Computed values

InGaAl2As2Sb2 (space group Fmm2) / r2SCAN+D3(BJ) (remark: doubtful: it includes the strain energy of another functional's geometry) / mixing energy relative to GaAlAsSb and InAlAsSb in the Pmm2 structure -0.836 meV per atom